r2SCAN meta-GGA gives zinc phosphide [Ia-3] a density of 4.70 g/cm³, an energy above competing phases of 25 meV/atom and a cohesive energy of 2.48 eV/atom. Experiment gives Zn3P2 (P42/nmc) a density of 4.55 g/cm³ (288 to 298 K). r2SCAN meta-GGA predicts that β-gallium(II) selenide [P63/mmc] has a density of 4.80 g/cm³ and a cohesive energy of 3.38 eV/atom. In the lab, it shows a density of 5.03 g/cm³ (hexagonal). r2SCAN+rVV10 gives TlAg7Se [P4/nmm] a volume of 19.5 Å³/atom. r2SCANh predicts that LiAlAs2 [Pca21] has an energy of formation of -0.54 eV/atom. r2SCAN meta-GGA gives BaSbO3 [R-3] a volume of 15.3 Å³/atom. r2SCAN meta-GGA gives L12 scandium trialuminide [Pm-3m] (spin-orbit: if heavy) a resistivity at 300 K of a square wire 8 nm wide in r2SCAN, with any correction for spin-orbit coupling of 26.3 μΩ cm. r2SCAN meta-GGA predicts that KGaO2 [Pna21] has an electronic permittivity by r2SCAN of 2.93. Boltzmann equation in the hybrid HSE06 predicts that ZnTeO4 [Cmmm] (temperature: 300) has a mean width of the phonons, as a share of their frequency, at 300 K by the Boltzmann equation in HSE06 of 9.64 %. r2SCAN+DMFT at 600 K predicts that Rh4La3CaO14 [Pmma] has a resistivity's change with a tenth of the assumed scattering rate of 36 % and a paramagnet's electronic thermal conductivity at 600 K by DMFT of 3.6 W/(m K). r2SCAN meta-GGA gives the (001) surface plane of Al4La2Sr6O15 [Cmc21] a surface energy of 1.13 J/m2. r2SCAN+rVV10 predicts that Al3Y3La3LiSe14 [P3] has a density of 5.32 g/cm³, an energy above competing phases of 27 meV/atom and a cohesive energy of 5.01 eV/atom. r2SCAN meta-GGA gives the (102) surface plane of Ga8Cu2Na [I4/mmm] a surface energy of 0.85 J/m2.